ordered ZnS$_{0.5}$Se$_{0.5}$ (space group P3m1), biaxial ε$_{∥}$ = +4.5%, (0001) plane | DFT-PBEsol (remark: without LO-TO splitting) | ω$_{max}$(Γ): 319 1/cm
CaI2 (space group Pnnm), +0.8% uniaxial strain along [010] | HSE06@PBE | computed direct band gap: 4.600 eV
CuCsO$_{2}$ (space group Cmcm) | TPSS (remark: doubtful) | harmonic average of the effective mass of holes over crystal directions: 3.672 mₑ
ZrCo$_{2}$Si$_{2}$ (space group I4/mmm), +3% [001] uniaxial strain | PET-OMAD-S (machine-learned potential) | E$_{strained}$ − E$_{unstrained}$: 8.897 meV atom⁻¹ | σ$_{uniaxial}$ (tensile > 0): 7.075 GPa
TiMo3N4 (space group P2/m), -0.8% biaxial strain in the (001) plane | SevenNet-l3i5 (machine-learned potential) | E$_{strained}$ − E$_{unstrained}$: 2.307 meV atom⁻¹ | mean in-plane normal stress in the tension-positive convention: -4.718 GPa
SnTiPb$_{2}$O$_{6}$ (space group P4mm) | B3LYP | computed direct band gap: 3.672 eV
Co$_{3}$GeSnS$_{2}$ (space group R$\bar{3}$m), ε$_{biax}$ = -1.5% in the (0001) plane, all other strains zero | DFT-PBEsol | magnetic moment per atom: 0.00 Bohr magnetons per atom
AgSbCl2I2 (space group P3m1) | PBE+D3(BJ) | lattice constant a: 4.301 angstrom | lattice parameter c: 10.80 angstrom | ρ: 5.319 g/cm^3 | mean nearest-neighbour (NN) spacing: 2.874 angstrom
BaNa$_{2}$NI (space group P4/mmm) | DFT-r2SCAN | DOS near E$_{F}$ (about ±0.2 eV): 0.296 states/eV per atom
ZrGe$_{3}$O$_{8}$ (space group Pmmm) | DFT-PBEsol (remark: doubtful: it includes the strain energy of another functional's geometry) | ΔH$_{f}$: -2.07 eV/atom
wurtzite BeO (space group P63mc), +2.4% biaxial strain in the (10-10) plane, other dimensions held | revPBE+D3(BJ) | E$_{strained}$ − E$_{unstrained}$: 17.64 meV atom⁻¹ | mean in-plane normal stress in the tension-positive convention: 12.49 GPa
SnSrSe$_{2}$Te, two-dimensional (2D) nanosheet | LDA (VWN) | DOS near E$_{F}$ (about ±0.2 eV): 0.962 states/eV per atom
Al$_{2}$NiLi (space group Fm$\bar{3}$m) | WC | DOS near E$_{F}$ (about ±0.2 eV): 0.248 states/eV per atom | ⟨v$_{F}$⟩: 9.333 10⁵ m/s
AlNbCSi (space group R3m) | SevenNet-l3i5 (machine-learned potential) (remark: doubtful: it relaxed to a cell whose proportions differ from the given one's by over 8%) | B$_{0}$: 175 GPa
t-barium tetrafluorostannate, biaxial ε$_{∥}$ = -1.6%, (001) plane | DFT-HSE06 | computed direct band gap: 4.593 eV
GeBiSbS$_{4}$ (space group Cm) | rev-vdW-DF2 (remark: doubtful: the gap is so narrow that the bands may be inverted) | CBM effective mass: 0.93 mₑ
ordered Mg$_{0.5}$Zn$_{0.5}$O (space group P3m1), ordering with P3m1 symmetry, 50% of pairs unlike | DFT-PBE | average volume per atom: 12.2 Å3/atom
ordered Ge$_{1.5}$Si$_{1.5}$N$_{4}$ (space group P$\bar{6}$), biaxial ε$_{∥}$ = +1%, (0001) plane | PET-OMAD-S (machine-learned potential) | lowest zone-center optical phonon frequency (negative if imaginary): 121.4 1/cm
TaNbAsP (space group Imm2), at 7.5 GPa | DFT-PBE | average volume per atom: 16.2 Å3/atom
AlBiO$_{3}$ (space group R3m), biaxial ε$_{∥}$ = -2.4%, (0001) plane | DFT-PBEsol | average volume per atom: 10.6 Å3/atom
V$_{6}$Na$_{3}$N$_{11}$ (space group P4bm), pressure: 4 GPa | DFT-r2SCAN | harmonic average of the effective mass of holes over crystal directions: 1.542 mₑ
ReMo$_{3}$S$_{8}$ (space group Imm2), +2.4% [100] uniaxial strain | DFT (LDA) | E$_{strained}$ − E$_{unstrained}$: 5.270 meV atom⁻¹ | σ$_{uniaxial}$ (tensile > 0): 3.946 GPa
Ta$_{2}$LuYO$_{8}$ (space group P2) | DFT-PBEsol | ΔH$_{f}$: -3.35 eV/atom
PbTiCSn (space group P3m1) | rev-vdW-DF2 | lattice constant a: 3.428 angstrom | lattice parameter c: 25.22 angstrom | ρ: 7.489 g/cm^3 | mean nearest-neighbour (NN) spacing: 2.362 angstrom | minimum distance from Pb to its nearest neighbors: 2.857 angstrom | largest Pb–ligand distance in the first coordination shell: 3.674 angstrom